compound & symmetry & system & theory & remark & substitutional energy [eV] \\
\hline
Br3 Pb1 Tl1 & Cmcm, #63 & substitutional selenium impurity at the bromine site (2-fold site), 1 out of 18 & PBEsol & - & 2.25 \\
N2 Nb1 Y1 & P6$_3$/mmc, #194 & substitutional tantalum impurity at the niobium site, 1 out of 8 & PET-OMAD-S (machine-learned potential) & - & -0.08 \\
Y5Si3 & P63/mcm & Gd substituting for Y (15-fold site), 1 in 20 & HSE06 & doubtful: it includes the strain energy of another functional's geometry & 0.22 \\
Cd1 Pb6 Te7 & I4/mmm, #139 & substitutional indium impurity at the lead site (site 2 of 3), 1 out of 12 & r2SCAN+rVV10 & - & 0.42 \\